First-principles data

Q: What does vdW-DF3-opt1 give for a sheet of PdTaF6?
A: The vacuum work function is 6.4 eV.

Task: estimate the r2SCAN result for Sn-site As (next to 3 Ge and 1 Si) in Sn$_2$Ge$_7$Si$_7$ (Pm) (sublattice concentration 1/4).
Answer: cell parameter a 6.947 angstrom, unit-cell edge length b 3.968 angstrom, lattice parameter c 13.12 angstrom, doped-site bond distance d$_{avg}$, averaged over the 4 nearest neighbours 2.504 angstrom and relative change in volume per atom -1.206 %

Q: What does TPSSh give for Bi$_2$Sr$_3$ (R$\bar{3}$c)?
A: The calculated largest gap near E$_F$ is 1.034 eV and the calculated E$_{LUMO}$ − E$_{HOMO}$ is 1.034 eV.

Q: What does HSE06 give for a film with its surfaces parallel to the (100) planes of Al$_2$Ba$_3$GeSi (slab thickness of about 11 Å, indexed in the ordered cell, Al atoms nearest the surface replaced with Mg)?
A: The average DOS within approximately ±0.2 eV of the Fermi level is 0.516 states/eV per atom.

Q: What does PBEsol give for Co-site Au in B2 CoSi (sublattice concentration 1/16)?
A: The average DOS within approximately ±0.4 eV of the Fermi level is 0.729 states/eV per atom, the spin polarization P close to the Fermi level is -26.46 %, the net μ$_{spin}$ per cell is 5.713 μ_B and the maximum atom-resolved spin moment is 0.539 μ_B.

Q: What does HSE12 give for a (001) surface slab of CaPtH4 (approximately 10 Å thick, indexed in the ordered unit cell, with Br on the outermost H sites) (remark: doubtful: this k-mesh is coarse for a metal)?
A: The vacuum work function is 3.3 eV.

Q: What does HSE06 give for the neutral H interstitial in Zn$_2$YBaGe$_2$ (P6$_3$/mmc) (36-atom host supercell)?
A: The average DOS within approximately ±0.4 eV of the Fermi level is 0.396 states/eV per atom.

Task: estimate the AM05 result for MoNiSrBaO$_6$ (F$\bar{4}$3m).
Answer: maximum atom-resolved spin moment 1.561 μ_B